* SrLaMnTaO6(010) [Pc], O termination above O, from the bulk band edges: HSE06 hybrid DFT ionization potential 5.76 eV
* La2Fe2I(10-14) [P63/mmc], 2 La termination above Fe2I: r2SCAN+rVV10 specific surface energy 1.15 J m⁻²
* La(CN2)Cl [P21/m], Si on the N site (Si(N)), position 2e, fractional coordinates 0.57, 0.25, 0.84, with the crystal's decomposition phases as atomic reservoirs: r2SCAN with HSE06 band edges formation energy (charge +3, Fermi level at VBM) 0.05 eV, formation energy (charge +2, Fermi level at VBM) 2.58 eV, formation energy (charge 0, Fermi level at VBM) 7.13 eV, formation energy (charge -1, Fermi level at VBM) 9.73 eV
* Ba2LaBiO6 [C2/m], F on O's site, site 4i at 0.27 0 0.19, in the growth that favours it most: r2SCAN with HSE06 band edges (remark: further charges may be stable) defect formation energy at mid-gap 0.25 eV
* GaTeI [Pmn21]: r2SCAN+rVV10 layer exfoliation energy 15.3 meV Å⁻², energy of exfoliation 63 meV per atom, depth of the monolayer valence band maximum below the vacuum level 6.04 eV
* wurtz-stannite Ag2CdSiS4, Si monovacancy (V(Si)): r2SCAN with HSE06 band edges (remark: further charges may be stable) E(+/2+) - E_VBM 0.62 eV, E_CBM - E(+/2+) 1.59 eV, E(-/+) - E_VBM 0.86 eV, E_CBM - E(-/+) 1.35 eV, E(2-/-) - E_VBM 1.25 eV, E_CBM - E(2-/-) 0.95 eV
* AlAs, P migration by the interstitial mechanism, zinc-blende, charge +1: RPA+ on HSE06's orbitals energy barrier for migration in three dimensions 0.82 eV
* Mg4Ag2In5(100) [P2/m], a half-occupied layer of In termination above In and Mg: r2SCAN meta-GGA change in distance of the outermost In atoms from the slab midplane on relaxation 0.18 Å
* tetragonal magnesium orthotitanate(100), Mg3TiO4 termination above 2 O and 2 Mg, from the bulk band edges: r2SCAN meta-GGA CBM depth below vacuum 3.20 eV
* K6Na3GaSb4 [P63/mmc], Na on K's site: r2SCAN+rVV10 with HSE06 band edges unpaired electron count at charge +1 1, unpaired electron count at charge 0 0.00
* lacunar spinel GeV4S8(100), 2 S termination above 2 S and 2 V: r2SCAN meta-GGA specific surface energy 0.39 J m⁻²
* low clinoenstatite magnesium metasilicate(110), 2 O termination above 2 Mg: r2SCAN meta-GGA change in distance of the outermost O atoms from the slab midplane on relaxation 0.05 Å
* CaTiTeO6 [P312], Cr on the Ti site (Cr(Ti)): HSE06 hybrid DFT E(0/+) - E_VBM 0.97 eV, E_CBM - E(0/+) 3.32 eV, E(-/0) - E_VBM 2.37 eV, E_CBM - E(-/0) 1.92 eV
* cristobalite-like germanium diselenide [I-42d], Ge self-interstitial (Ge(i)), Δμ at the growth limit of lowest defect ΔHf: r2SCAN+rVV10 with HSE06 band edges formation energy (charge +4, Fermi level at VBM) 0.26 eV, formation energy (charge +3, Fermi level at VBM) 0.25 eV, formation energy (charge +2, Fermi level at VBM) -0.38 eV, formation energy (charge +1, Fermi level at VBM) 0.97 eV, formation energy (charge 0, Fermi level at VBM) 1.92 eV, formation energy (charge -1, Fermi level at VBM) 3.72 eV
* Gd3CuO6(01-1) [P-1], a half-occupied layer of CuO2 termination above GdO, from the bulk band edges: r2SCAN meta-GGA CBM depth below vacuum 5.11 eV
* hafnium oxide [Pca21], Ti-Al pair (Ti(Hf)–Al(Hf)): PBE0 (remark: the host may rearrange around Al_Hf–Ti_Hf(+1)) E(0/+) - E_VBM 1.00 eV
* CuGa2AsSe2 [I-4m2], F on the Se site (F(Se)), Δμ at the growth limit of lowest defect ΔHf: r2SCAN with HSE06 band edges formation energy (charge +1, Fermi level at VBM) 1.25 eV, formation energy (charge -1, Fermi level at VBM) 2.77 eV
* CaBi2O4 [C2/c], Ni on the Ca site (Ni(Ca)), on the 8f position with (x, y, z) = (0.21, 0.21, 0.34): r2SCAN with HSE06 band edges ZPL energy for electron capture by the +1 charge state 2.36 eV, Franck–Condon relaxation energy on electron trapping by the +1 charge state 0.86 eV, average phonon energy ⟨ħω⟩ for electron trapping at a defect of charge +1 59 meV, lower bound on the electron–phonon coupling strength (Huang–Rhys S) for electron capture at defect charge +1 14.5, classical energy barrier to non-radiative electron capture by the defect in charge state +1 0.65 eV, vertical emission energy for radiative electron capture by the +1 state 1.50 eV
* rutile titanium dioxide, Au(i) diffusion, q = +3: RPA+ on r2SCAN's orbitals (remark: The test that the top is a first-order saddle didn't settle; this method missed its lab check) Em along [0 0 1] 0.82 eV
* Ag3NSeO3 [R3c], Cl on the O site (Cl(O)): r2SCAN with HSE06 band edges (remark: further charges may be stable) unpaired electron count at charge 0 1, unpaired electron count at charge -1 0.00
* C32H28CaO14PbS4(010) [C2/m], 2 O (out of C2O2) termination above S (out of C2S), 2 H, 2 C (out of C2S), 2 C, 2 H, 2 C (out of C2O2) and 2 C, from the bulk band edges: r2SCAN+rVV10 CBM depth below vacuum 4.79 eV
* Mg2GaSbN4 [Pmn21], interstitial H, in the growth that favours it most: r2SCAN with HSE06 band edges defect formation energy at mid-gap 0.56 eV
* SrV2O5(021) [Pmmn], O termination above O and V, from the bulk band edges: r2SCAN+U ionization potential 5.67 eV
* pentaniobium trisilicide(112) [I4/mcm], 2 Nb termination above Nb: r2SCAN meta-GGA workfunction 3.44 eV